First-principles data

clean W(110), bis(tert-butylimido)bis(dimethylamido)molybdenum adsorbed on a full inhibitor layer of ethanol (bound by EtOH → C2H5O* + ½ H2; 6.7 per nm²), less one molecule per cell,, 1.48 nm² of surface per supercell / transition-state theory on optB88-vdW//r2SCAN+rVV10 (remark: not checked against measurements; the reference layer relaxed to a lower form; with estimated vibrations) / kB T² d ln k_des/dT for molecular desorption at 250 °C 0.94 eV / log10 of the molecular desorption rate constant in s⁻¹ at 150 °C 8.5 / log10 of the molecular desorption rate constant in s⁻¹ at 250 °C 10.7 / log10 of the molecular desorption rate constant in s⁻¹ at 350 °C 12.1
amorphous HfO2 with 6.7 OH/nm², (cyclopentadienyl)tris(dimethylamido)zirconium adsorbed, 1.19 nm² of surface per supercell / transition-state theory on r2SCAN+rVV10 (remark: not checked against measurements; includes a rearrangement of the surface; one patch of a glass that a learned potential made) / kB T² d ln k_des/dT for molecular desorption at 250 °C 1.66 eV / log10 of the desorption prefactor of the molecularly adsorbed species in s⁻¹ at 250 °C 22.4 / log10 of the molecular desorption rate constant in s⁻¹ at 150 °C 2.6 / log10 of the molecular desorption rate constant in s⁻¹ at 250 °C 6.4 / log10 of the molecular desorption rate constant in s⁻¹ at 350 °C 9.0 / log10 of the molecular desorption rate constant in s⁻¹ at 450 °C 10.8
amorphous Al2O3 with 7.2 OH/nm², MoO2Cl2 adsorbed on a full inhibitor layer of butyltrihydroxysilane (bound by Si(nBu)(OH)3 + OH* → SiC4H11O3* + H2O; 3.6 per nm²), less one molecule per cell,, 1.11 nm² of surface per supercell / transition-state theory on r2SCAN+rVV10 (remark: not checked against measurements; one patch of a glass that a learned potential made; the reference layer relaxed to a lower form; the slab has a lower form; with estimated vibrations) / kB T² d ln k_des/dT for molecular desorption at 400 °C 0.80 eV / log10 of the desorption prefactor of the molecularly adsorbed species in s⁻¹ at 400 °C 17.3 / log10 of the molecular desorption rate constant in s⁻¹ at 250 °C 9.5 / log10 of the molecular desorption rate constant in s⁻¹ at 400 °C 11.3 / log10 of the molecular desorption rate constant in s⁻¹ at 550 °C 12.3
clean Ru(0001), tetrakis(dimethylamido)hafnium adsorbed on a full inhibitor layer of (dimethylamino)trimethylsilane (bound by SiMe3(NMe2) → SiC5H14N* + ½ H2; 1.9 per nm²), less one molecule per cell,, 1.57 nm² of surface per supercell / transition-state theory on optB88-vdW//r2SCAN+rVV10 (remark: not checked against measurements; with estimated vibrations) / kB T² d ln k_des/dT for molecular desorption at 250 °C 2.01 eV / log10 of the molecular desorption rate constant in s⁻¹ at 150 °C -0.4 / log10 of the molecular desorption rate constant in s⁻¹ at 250 °C 4.2 / log10 of the molecular desorption rate constant in s⁻¹ at 350 °C 7.3
amorphous Si3N4 with 4.3 NH2 and 4.3 NH per nm², (tert-butyl)(dimethylamino)dimethylsilane adsorbed, 1.16 nm² cell / transition-state theory on r2SCAN+rVV10 (remark: not checked against measurements; one patch of a glass that a learned potential made; the slab has a lower form) / kB T² d ln k_des/dT for molecular desorption at 250 °C 0.61 eV / log10 of the desorption prefactor of the molecularly adsorbed species in s⁻¹ at 250 °C 18.4 / log10 of the molecular desorption rate constant in s⁻¹ at 150 °C 11.2 / log10 of the molecular desorption rate constant in s⁻¹ at 250 °C 12.6
a-SiO2 with 4.1 F/nm², aniline adsorbed, 1.45 nm² of surface per supercell / transition-state theory on r2SCAN+rVV10 (remark: not checked against measurements; one patch of a glass that a learned potential made; the slab has a lower form) / kB T² d ln k_des/dT for molecular desorption at 250 °C 0.59 eV / log10 of the desorption prefactor of the molecularly adsorbed species in s⁻¹ at 250 °C 17.0 / log10 of the molecular desorption rate constant in s⁻¹ at 150 °C 10.0 / log10 of the molecular desorption rate constant in s⁻¹ at 250 °C 11.3 / log10 of the molecular desorption rate constant in s⁻¹ at 350 °C 12.2 / log10 of the molecular desorption rate constant in s⁻¹ at 450 °C 12.8
clean Mo(110), MoO2Cl2 adsorbed on a full inhibitor layer of thiophene (bound by thiophene → C4H4S*; 2.6 per nm²), 1.54 nm² of surface per supercell / transition-state theory on optB88-vdW//r2SCAN+rVV10 (remark: not checked against measurements; with estimated vibrations) / kB T² d ln k_des/dT for molecular desorption at 400 °C 1.96 eV / log10 of the molecular desorption rate constant in s⁻¹ at 250 °C -0.7 / log10 of the molecular desorption rate constant in s⁻¹ at 400 °C 3.5 / log10 of the molecular desorption rate constant in s⁻¹ at 550 °C 6.2
bare C54-TiSi2(001), MoO2Cl2 adsorbed on a full inhibitor layer of trimethoxy(propyl)silane (bound by Si(nPr)(OMe)3 → SiC5H13O2* + CH3O*; 1.3 per nm²), 1.57 nm² cell / transition-state theory on r2SCAN+rVV10 (remark: not checked against measurements; the slab has a lower form; with estimated vibrations) / kB T² d ln k_des/dT for molecular desorption at 400 °C 4.79 eV / log10 of the desorption prefactor of the molecularly adsorbed species in s⁻¹ at 400 °C 19.2 / log10 of the molecular desorption rate constant in s⁻¹ at 250 °C -27.0 / log10 of the molecular desorption rate constant in s⁻¹ at 400 °C -16.7 / log10 of the molecular desorption rate constant in s⁻¹ at 550 °C -10.1
clean Cu(111), (cyclopentadienyl)tris(dimethylamido)hafnium adsorbed on a full inhibitor layer of methanesulfonic acid (bound by MeSO3H → CH3SO3* + ½ H2; 5.4 per nm²), less one molecule per cell,, 1.48 nm² of surface per supercell / transition-state theory on r2SCAN+rVV10 (remark: not checked against measurements; the reference layer relaxed to a lower form; with estimated vibrations) / kB T² d ln k_des/dT for molecular desorption at 250 °C 0.75 eV / log10 of the desorption prefactor of the molecularly adsorbed species in s⁻¹ at 250 °C 19.1 / log10 of the molecular desorption rate constant in s⁻¹ at 150 °C 10.2 / log10 of the molecular desorption rate constant in s⁻¹ at 250 °C 11.9 / log10 of the molecular desorption rate constant in s⁻¹ at 350 °C 13.1
amorphous TiO2 with 4.1 OH/nm², MoO2Cl2 adsorbed on a full inhibitor layer of 3-hexyne (bound by hexyne + H* → C6H11*; 2.7 per nm²), less one molecule per cell,, 1.46 nm² of surface per supercell / transition-state theory on rev-vdW-DF2//r2SCAN+rVV10 (remark: not checked against measurements; one patch of a glass that a learned potential made; with estimated vibrations) / kB T² d ln k_des/dT for molecular desorption at 400 °C 0.72 eV / log10 of the molecular desorption rate constant in s⁻¹ at 250 °C 10.6 / log10 of the molecular desorption rate constant in s⁻¹ at 400 °C 12.1 / log10 of the molecular desorption rate constant in s⁻¹ at 550 °C 13.1
bare Pt(111), tricarbonyl(trimethylenemethane)ruthenium adsorbed on a full inhibitor layer of bis(dimethylamino)dimethylsilane (bound by SiMe2(NMe2)2 → SiC6H17N2* + ½ H2; 1.2 per nm²), 1.67 nm² cell / transition-state theory on r2SCAN+rVV10 (remark: not checked against measurements; with estimated vibrations) / kB T² d ln k_des/dT for molecular desorption at 250 °C 2.28 eV / log10 of the desorption prefactor of the molecularly adsorbed species in s⁻¹ at 250 °C 18.9 / log10 of the molecular desorption rate constant in s⁻¹ at 150 °C -8.3 / log10 of the molecular desorption rate constant in s⁻¹ at 250 °C -3.1 / log10 of the molecular desorption rate constant in s⁻¹ at 350 °C 0.4
Cl-terminated Si(100)-(2×1), one Cl per surface dimer atom, GeH4 adsorbed, 1.18 nm² of surface per supercell / transition-state theory on HSE06-D3(BJ)//r2SCAN+rVV10 (remark: not checked against measurements) / kB T² d ln k_des/dT for molecular desorption at 250 °C 0.07 eV / log10 of the molecular desorption rate constant in s⁻¹ at 150 °C 12.4 / log10 of the molecular desorption rate constant in s⁻¹ at 250 °C 12.5 / log10 of the molecular desorption rate constant in s⁻¹ at 350 °C 12.6 / log10 of the molecular desorption rate constant in s⁻¹ at 450 °C 12.7
clean TiN(100) surface, bis(cyclopentadienyl)ruthenium adsorbed on a full inhibitor layer of acetylacetone (enol) (bound by Hacac → C5H7O2* + ½ H2; 3.4 per nm²), 1.78 nm² of surface per supercell / transition-state theory on rev-vdW-DF2//r2SCAN+rVV10 (remark: not checked against measurements; with estimated vibrations) / kB T² d ln k_des/dT for molecular desorption at 250 °C 0.39 eV / log10 of the molecular desorption rate constant in s⁻¹ at 150 °C 11.6 / log10 of the molecular desorption rate constant in s⁻¹ at 250 °C 12.5 / log10 of the molecular desorption rate constant in s⁻¹ at 350 °C 13.1
monoclinic ZrO2(-111), hydroxylated (4.5 bridging OH per nm²), H2O adsorbed on a full inhibitor layer of (dimethylamino)trimethylsilane (bound by SiMe3(NMe2) + H* → SiC3H9* + C2H7N; 3.0 per nm²), 1.33 nm² of surface per supercell / transition-state theory on r2SCAN+rVV10 (remark: this method missed its lab check on layers' densities and losses) / kB T² d ln k_des/dT for molecular desorption at 250 °C 0.79 eV / log10 of the desorption prefactor of the molecularly adsorbed species in s⁻¹ at 250 °C 16.6 / log10 of the molecular desorption rate constant in s⁻¹ at 150 °C 7.2 / log10 of the molecular desorption rate constant in s⁻¹ at 250 °C 9.0 / log10 of the molecular desorption rate constant in s⁻¹ at 350 °C 10.2 / log10 of the molecular desorption rate constant in s⁻¹ at 450 °C 11.1
amorphous MoO3 with 4.1 OH per nm² (a model of molybdenum's native oxide), Hf(NO3)4 adsorbed, 1.46 nm² cell / transition-state theory on ωB97M-V//r2SCAN+rVV10 (remark: not checked against measurements; one patch of a glass that a learned potential made) / kB T² d ln k_des/dT for molecular desorption at 250 °C 1.00 eV / log10 of the molecular desorption rate constant in s⁻¹ at 150 °C 7.7 / log10 of the molecular desorption rate constant in s⁻¹ at 250 °C 10.0 / log10 of the molecular desorption rate constant in s⁻¹ at 350 °C 11.6 / log10 of the molecular desorption rate constant in s⁻¹ at 450 °C 12.6